Computed values

1. Ca2MgAsN (P4/mmm): r2SCAN meta-GGA K/μ 1.18, longitudinal acoustic velocity 6.84 km/s, transverse speed of sound 4.31 km/s, average sound velocity 4.74 km/s, Debye temp. 528 K, lower limit of lattice thermal conductivity 1.2 W/(m·K)
2. BiCdSe2I (C2/m): r2SCAN+rVV10 K/μ 2.04, longitudinal acoustic velocity 2.98 km/s, transverse speed of sound 1.62 km/s, average sound velocity 1.81 km/s, Debye temp. 175 K, lower limit of lattice thermal conductivity 0.37 W/(m·K)
3. Hf2Ti3Cu2 intermetallic (R3m): r2SCAN meta-GGA (remark: metallic, and in good metals electrons carry most of the heat) K/μ 2.73, longitudinal acoustic velocity 4.59 km/s, transverse speed of sound 2.28 km/s, average sound velocity 2.55 km/s, Debye temp. 296 K, lower limit of lattice thermal conductivity 0.77 W/(m·K)
4. La2GdO3 (lanthanum gadolinium oxide) (P-3m1): r2SCAN meta-GGA (remark: metallic, and in good metals electrons carry most of the heat) K/μ 1.90, longitudinal acoustic velocity 5.28 km/s, transverse speed of sound 2.94 km/s, average sound velocity 3.27 km/s, Debye temp. 385 K, lower limit of lattice thermal conductivity 0.97 W/(m·K)
5. Cs3Sn2Br7 (I4/mmm): r2SCAN+rVV10 K/μ 2.58, longitudinal acoustic velocity 2.64 km/s, transverse speed of sound 1.33 km/s, average sound velocity 1.50 km/s, Debye temp. 130 K, lower limit of lattice thermal conductivity 0.25 W/(m·K)
6. CaFe3Si2O8(OH) (P21/c): r2SCAN+U K/μ 2.09, longitudinal acoustic velocity 7.47 km/s, transverse speed of sound 4.04 km/s, average sound velocity 4.51 km/s, Debye temp. 612 K, lower limit of lattice thermal conductivity 1.8 W/(m·K)
7. CaMg6NiO8 (calcium magnesium nickel oxide) (P4/mmm): r2SCAN+U K/μ 1.35, longitudinal acoustic velocity 9.04 km/s, transverse speed of sound 5.51 km/s, average sound velocity 6.09 km/s, Debye temp. 844 K, lower limit of lattice thermal conductivity 2.4 W/(m·K)
8. Rb5AgO2S (P4/mmm): r2SCAN+rVV10 K/μ 2.53, longitudinal acoustic velocity 3.34 km/s, transverse speed of sound 1.70 km/s, average sound velocity 1.90 km/s, Debye temp. 180 K, lower limit of lattice thermal conductivity 0.38 W/(m·K)
9. YAu2Sb (I4/mmm): r2SCAN meta-GGA (remark: metallic, and in good metals electrons carry most of the heat) K/μ 4.32, longitudinal acoustic velocity 3.29 km/s, transverse speed of sound 1.38 km/s, average sound velocity 1.56 km/s, Debye temp. 167 K, lower limit of lattice thermal conductivity 0.43 W/(m·K)
10. CrTaO4 (chromium tantalum oxide) (P21/c): r2SCAN+U K/μ 2.01, longitudinal acoustic velocity 7.15 km/s, transverse speed of sound 3.91 km/s, average sound velocity 4.36 km/s, Debye temp. 584 K, lower limit of lattice thermal conductivity 1.7 W/(m·K)
11. VCoAl intermetallic (Cmcm): r2SCAN meta-GGA (remark: metallic, and in good metals electrons carry most of the heat) K/μ 1.52, longitudinal acoustic velocity 7.23 km/s, transverse speed of sound 4.28 km/s, average sound velocity 4.74 km/s, Debye temp. 615 K, lower limit of lattice thermal conductivity 1.7 W/(m·K)
12. MnFe2Ge3 (Cmmm): r2SCAN meta-GGA (remark: metallic, and in good metals electrons carry most of the heat) K/μ 1.47, longitudinal acoustic velocity 5.28 km/s, transverse speed of sound 3.16 km/s, average sound velocity 3.49 km/s, Debye temp. 424 K, lower limit of lattice thermal conductivity 1.1 W/(m·K)